compound  case  functional  remark  result
C on Se's site in free-standing monolayer SnSe (puckered)  -  dielectric-dependent range-separated hybrid r²SCAN  depends on the cell's size; one charge is never the lowest in HSE06 (negative U); such values missed their lab check  ε(0/1+) − Ev 0.14 eV; Ec − ε(0/1+) 2.05 eV; ε(+1/0) − E_vac -4.94 eV
unsupported (001) slab of rutile GeO2 (space group P42/mnm) containing 16 cation layers  before adsorption  r²SCAN+rVV10  not checked against measurements; the k-mesh can miss a band edge  Eea relative to the bulk conduction-band edge (mean of both sides) 4.66 eV